Calculated properties

formula & space group & case & functional & remark & result \\
\hline
gaseous SnMe3(SMe) & - & name: (methanethiolato)trimethyltin & binary-encounter-Bethe (BEB) theory on G0W0 levels//ωB97X-D3(BJ) & not checked against measurements & total electron impact ionisation cross-section at 70 eV 21.5 Å²; total electron impact ionisation cross-section at 100 eV 20.3 Å²; total electron impact ionisation cross-section at 200 eV 15.4 Å²; total electron impact ionisation cross-section at 500 eV 8.71 Å²; total electron impact ionisation cross-section at 1000 eV 5.20 Å² \\
zero-bias (short-circuit) capacitor with Pt(110) contacts on both faces of a P42/nmc ZrO$_{2}$(100) layer & - & single-domain abrupt model, 8 cation planes, clamped to the polar phase's lattice, pseudocubic indices, fourfold axis in-plane along the polar phase's long axis, fcc Pt strained to the film & PBEsol on r2SCAN+rVV10 geometries & not checked against measurements; the electrode is strained by up to 5.3%; an electrode reconstructed & out-of-plane E-field magnitude inside the film 0.2 MV/cm \\
4H-SiC(0001), with one H on each top Si atom & - & etch step (*C)3Si• + SF4(g) → (*C)3SiF + SF3(g) (the dangling bond taking F from SF4), 0.98 nm² cell & transition-state theory on HSE06-D3(BJ)//r2SCAN+rVV10 with a ωB97M-V cluster correction & r2SCAN+rVV10 missed its lab check on barriers; on the hexagonally stacked one of this polytype's two terraces; semilocal DFT tends to lower or remove radicals' barriers & log10 of the forward rate per vacant site (s⁻¹) from the gas at a reactant partial pressure of 1 Torr and 25 °C -6.4; log10 of the forward rate per vacant site (s⁻¹) from the gas at a reactant partial pressure of 1 Torr and 250 °C -2.6; log10 of the forward rate per vacant site (s⁻¹) from the gas at a reactant partial pressure of 1 Torr and 600 °C -0.3; log10(k/s⁻¹) for barrier crossing from the adsorbed state at 25 °C 1.1; log10(k/s⁻¹) for barrier crossing from the adsorbed state at 250 °C 6.3; log10(k/s⁻¹) for barrier crossing from the adsorbed state at 600 °C 9.0 \\
(Pb, Ta) co-doped rutile TiO$_{2}$ with 1 Pb and 2 Ta on Ti sites in 16 formula units & - & stress-free P1 cell, most stable atomic arrangement found, axes from the ideal rutile unit cell (a ≤ b) & r2SCAN+rVV10 & not checked against measurements; the rutile cell can't hold a distortion that may lower it; undoped rutile TiO2 comes out much too soft; includes local shifts around the defects & mean polar off-centring of titanium along the a axis 0.014 Å; avg. Ti polar shift ∥ b 0.023 Å; polar displacement parallel to c averaged over titanium sites 0.002 Å \\
La$_{2}$O$_{3}$(0001) (hexagonal, hydroxylated, 10.0 OH/nm²) & - & C atom (in C6H18N3Zr; bonded to 3 H and N; one of 6 alike) of the adsorbed product of the step O-H* + Zr(NMe2)4 → O-Zr(NMe2)3* + HNMe2, at a coverage of 0.83/nm² & r2SCAN+rVV10 & one of several forms of this termination; the surface is metastable, as it has a lower form; the product may have lower forms & smallest bonded C–H distance 1.09 Å; max. C-H bond distance 1.11 Å; C–N bond length 1.45 Å; height along the surface normal, measured from the adsorbate-free slab's topmost heavy atom 2.2 Å \\
bixbyite In$_{2}$O$_{3}$ & Ia$\bar{3}$ & iridium-for-indium substitution, In site of S$_{6}$ symmetry, charge state +1, 1 unpaired electrons, carrier scattering excluded, 1×10^20 cm^-3 defects & HSE06 (partly with r2SCAN force constants) + T-matrix and Boltzmann transport & the same calculation in r2SCAN missed its lab check on dopants that give free carriers; the defect's scattering is probably a little low; leaves out scattering by the defect's spin or reorientation & κ$_{L}$ (300 K, boundary MFP 20 nm) 3.65 W/m·K; κ$_{L}$ (300 K, boundary MFP 100 nm) 5.97 W/m·K; κ$_{L}$ (300 K, boundary MFP 1000 nm) 9.82 W/m·K \\
amorphous In-Ga-Zn oxide (In:Ga:Zn = 2:1:3) & - & O atom (neighbours In at 2.09 Å (which has 6 O), In at 2.13 Å (6 O), In at 2.28 Å (6 O), Zn at 2.32 Å (4 O)), defect-free, quenched sample 6, 1 eV broadening, energy scale calibrated to ZnO's measured peak & r2SCAN with a full core hole & such values missed their lab check; a learned potential made the glass & oxygen K-edge XAS onset (0.25 Mb cross-section threshold) 531.38 eV; centre of gravity of the oxygen K-edge X-ray absorption spectrum over 528–548 eV 537.99 eV; E$_{peak}$ (O K-edge XAS, peak 1 of 2) 533.2 eV; O K-edge photoabsorption peak location (no. 2 of 2) 537.9 eV \\
F$_{2}$ adsorbed on monolayer WS$_{2}$ (freestanding) & - & coverage 0.72 per nm², reacted: split into 2 × F (on S), 1 F-F bond opened & ωB97M-V//r2SCAN+rVV10 & not checked against measurements; other products may be lower & reaction energy for chemisorption from the gas, with reaction at the surface (negative = exothermic) -1.43 eV \\
(10$\bar{1}$0) surface of AlN with one OH group bound to each outermost aluminum atom and one hydrogen atom to each outermost nitrogen atom & - & C atom (bonded to 3 H and Al; one of 3 alike) of intact adsorbed AlMe3, at a coverage of 1.08/nm² & PBEsol ΔSCF on r2SCAN+rVV10 geometries & not checked against measurements; the surface is metastable, as it has a lower form & C 1s photoelectron binding-energy shift ΔE$_{b}$, taking C bonded to 3 H and Al in gaseous (CH3)3Al as zero -2.03 eV \\
gallium zinc oxide (amorphous, 1 Ga per 1 Zn) & - & Ga atom (bonded to 5 O; 3.24 Å from the defect) at an O vacancy (charge 0; the missing O was bonded to 1 Ga and 3 Zn; nearest metals Zn at 1.6 Å, Zn at 1.6 Å, Zn at 1.9 Å, Ga at 2.2 Å and Ga at 3.2 Å) & r2SCAN & not checked against measurements; a learned potential made the glass; with the core hole its sign may differ & initial-state Ga 1s core-level binding energy shift relative to the Ga average in the defect-free film -0.14 eV; Ga 1s BE shift (initial state only, same atom, defective minus pristine) -0.05 eV \\
CoAl & Pm-3m & Ar trapped at a vacancy of Al, Ar next to 8 Co and 6 Al & r2SCAN+rVV10 on rescaled r2SCAN geometries & not checked against measurements; run without spin, though r2SCAN would give the crystal moments; the small cell strains the interstitial, raising its energy & binding energy E$_{b}$ between the vacancy and the Ar interstitial (zero-point vibrations omitted, positive if binding is favourable) 7.14 eV; vacancy trap binding energy for the argon interstitial (attraction positive, r2SCAN ZPVE included) 7.17 eV \\
indium zinc oxide (amorphous, 1 In per 1 Zn) & - & O atom (bonded to 2 In and 1 Zn; 1.53 Å from the defect) at interstitial H (charge +1; as a hydroxyl; nearest metals In at 2.6 Å, Zn at 2.6 Å, In at 2.6 Å, In at 2.7 Å and In at 3.2 Å) & LAK on r2SCAN geometries & such values missed their lab check; a learned potential made the glass & ¹⁷O NMR quadrupolar coupling parameter C_Q 2.68 MHz \\